Within r2SCAN+rVV10, planar-constrained hexagonal h-AlN with 12.5% of the cations replaced by Li and 12.5% by P (stress-free, one quasi-random Al36Li6P6N48 cell) is found to have an average Bader charge of Al of 2.52 e, an average Bader charge of P of 3.38 e, an average Bader charge of Li of 0.87 e and an average Bader charge of N of -2.42 e.
Within rev-vdW-DF2, an ordered monolayer of the sulfonic acid C6H6O3S (R-SO3H → RSO3* + H*, R = phenyl, H* on a surface anion) on bare tetragonal SrTiO3(001), TiO2-ended (3.3 molecules per nm², 1 per cell) (remark: this kind of calculation missed its lab check; such changes were mostly too negative) is found to have a vacuum level shift ΔE_vac on coating, excluding band bending of -1.07 eV.
Sodium at an interstitial site in stibnite antimony trisulfide [#62] (in the growth that favours it most, with chemical potentials relative to the elements of -2.19 eV for Na) was studied in r2SCAN+rVV10 with HSE06 band edges (remark: a lower state may be missing; not checked against measurements), where its E_f(q = +1, EF = E_VBM) equals -0.04 eV and its E_form (EF at midgap) equals 0.87 eV.
Phosphorus replacing silicon paired with yttrium replacing zirconium in zircon (ZrSiO4) (in its lowest form at each charge) was studied in DD-r2SCAN (remark: not checked against measurements), where its ΔV_rel (q = +1, EF = EV) equals 7.7 Å3 and its relaxation volume for q = +1, EF at the CBM equals 12.0 Å3.
Within PBEsol on r2SCAN+rVV10 geometries, a free-standing HfO2 slab (parent phase: polar orthorhombic Pca21, orientation: (011), cation layers: 12) (polar axis c, with 1 × (F⁻ added on the positive face and O replaced by F on the negative face) per 37 Å² cell) (remark: not checked against measurements; the bare film is only metastable) is found to have a surface charge-pair formation energy E_f with respect to the clean film (per pair, HF in, H2O out, favorable if negative) of -4.454 eV.
gaseous ScH3 (name: scandium trihydride) was studied in binary-encounter-Bethe (BEB) theory on G0W0 levels//ωB97X-D3(BJ) (remark: not checked against measurements), where its peak total electron-impact ionisation cross-section equals 5.87 Å² and its electron impact energy at maximum σ_ion equals 58 eV.
Cobalt atoms randomly occupying silicon lattice sites in cobalt disilicide (CoSi2) [#225] (12.1 per 100 lattice sites, or 18% of the Si sites, begun with parallel moments) was studied in DFT (PBEsol), where its ρ equals 5.65 g/cc and its volume change relative to the perfect crystal with the same number of lattice sites (uncertainty at least 0.5 percentage points) equals -1.1 %.
A Zn atom (bonded to 4 O; 2.95 Å from the defect) at an O vacancy with one H 2.9 Å away (charge -1; as H on metal; the missing O was bonded to 1 Ga and 3 Zn; the metals nearest to the vacant site are Zn at 1.7 Å, Ga at 1.7 Å, Zn at 1.7 Å, Zn at 2.6 Å and Zn at 2.9 Å) in amorphous In-Ga-Zn oxide (In:Ga:Zn = 1:3:6) was studied in r2SCAN meta-GGA (remark: not checked against measurements; a learned potential made the glass; metals trap two of the electrons, and in HSE06 such forms are almost never as stable as charge +1; without the cell's charged background, about 0.2 eV higher per unit of positive charge; with the core hole its sign may differ), where its initial-state contribution to the Zn 1s binding energy shift from the average over Zn atoms in the defect-free film equals -0.28 eV and its ΔEB(Zn 1s, initial state) with respect to the same site in the defect-free cell equals 0.02 eV.
C on N's site next to a vacancy of N in beta-Si3N4 [P63/m] (on the N site with 3 Si neighbours at a mean 1.73 Å and the N site with 3 Si neighbours at a mean 1.74 Å, net spin 0 μB at charge +2 and 1 μB at charge +1, in a metastable form at charge +1) was studied in DD-r2SCAN (remark: one charge is never the lowest (negative U); such values missed their lab check), where its vertical emission energy for radiative electron capture at charge state +2 equals 2.88 eV, its vertical optical transition energy for electron ionization at q = +1 equals 6.70 eV, its Eem^vert (h⁺ capture, initial q = +1) equals 0.25 eV and its vertical photoionisation energy for hole release from charge state +2 equals 4.07 eV.
Within r2SCAN meta-GGA, an In atom (bonded to 5 O; 2.52 Å from the defect) at an O vacancy holding two H (charge +2; as one H on metal and a hydroxyl; the missing O was bonded to 2 In and 1 Ga; nearest metals Ga at 1.9 Å, In at 2.7 Å, Ga at 3.0 Å, Ga at 3.2 Å and In at 3.4 Å) in non-crystalline In-Ga oxide of metal composition In:Ga = 1:2 (remark: such values missed their lab check, which had only other elements; a learned potential made the glass) is found to have an indium-115 quadrupolar coupling C_Q of -162 MHz and a ηQ of 0.71.
Within r2SCAN+rVV10, a shorted capacitor of wurtzite Al0.86B0.14N (0001) between Ir(111) electrodes (8 cation planes thick, ordered alloy with zigzag chains of the rarer cation, fcc Ir strained to fit the film, abrupt single-domain model, at the interface that the polarization points away from) (remark: not checked against measurements) is found to have a N_contacts/A for N(film)–Ir(electrode) of 12.6 per nm², a shortest N(film)–Ir(electrode) distance of 2.12 Å, an average N(film)–Ir(electrode) bond length of 2.22 Å, a N_contacts/A for Al(film)–Ir(electrode) of 16.1 per nm², a shortest Al(film)–Ir(electrode) distance of 2.71 Å and an average Al(film)–Ir(electrode) bond length of 2.88 Å.
a silicon vacancy near the interface between SiO2 and Si0.5Ge0.5(001) strained to the Si lattice (7.9 Å into the Si0.5Ge0.5 from interface 1, at a site bonded to 2 Ge + 2 Si, Fermi level at the VBM of Si0.5Ge0.5, against Si) was studied in r2SCAN meta-GGA (remark: one site in one model; the defect moves or rebonds away from this site; not checked against measurements), where its defect formation energy in charge state -3 equals 4.21 eV.
Within harmonic transition-state theory on r2SCAN+rVV10//rev-vdW-DF2, the elementary step SiCl3N(CH3)2* → N(CH3)2* + SiCl3* over (Ni,Si)-terminated NiSi(010) indexed with b < a < c (remark: the same calculation in rev-vdW-DF2 missed its lab check on barriers; a lower path, on which other bonds change too, may exist; only an estimate, as no saddle converged) is found to have a base-10 logarithm of the forward reaction rate constant in s⁻¹ at 200 °C of 8.9, a base-10 logarithm of the forward reaction rate constant in s⁻¹ at 300 °C of 9.3, a base-10 logarithm of the forward reaction rate constant in s⁻¹ at 400 °C of 9.6, a log10 of the backward rate constant in site⁻¹ s⁻¹ at 300 °C and unit coverages of -0.7 and a common logarithm of the reaction probability per molecule striking the surface from the gas at 300 °C of -1.8.
Within rev-vdW-DF2, an ordered monolayer of the alcohol C10H5F17O (R-OH → RO* + ½ H2, R = 1H,1H,2H,2H-perfluorodecyl) on bare (111)-oriented aluminum surface (2.9 molecules per nm², 1 per cell) (remark: this kind of calculation missed its lab check; such changes were mostly too negative; a thicker slab binds a little more weakly) is found to have a work function change upon coating of -0.67 eV.
Within r2SCAN meta-GGA, an In atom (bonded to 6 O; 2.56 Å from the defect) at interstitial H (charge -1; as a hydroxyl; nearest metals In at 2.4 Å, Ga at 2.6 Å, In at 2.6 Å, In at 2.7 Å and In at 2.8 Å) in non-crystalline In-Ga oxide of metal composition In:Ga = 3:1 (remark: such values missed their lab check, which had only other elements; a learned potential made the glass; it may ionize in a larger cell; metals trap two of the electrons, and in HSE06 such forms are almost never as stable as charge +1) is found to have an indium-115 quadrupolar coupling C_Q of 114 MHz and a ηQ of 0.78.
Within rev-vdW-DF2, HCO on Mo(321) at an initial Cp coverage of 2.4 nm⁻² (1.67 nm² cell) (remark: this method missed its lab check on clean surfaces; the layer rearranges into a lower form than its reference) is found to have a formation energy relative to CH4(g), H2O(g) and H2(g) of 0.33 eV.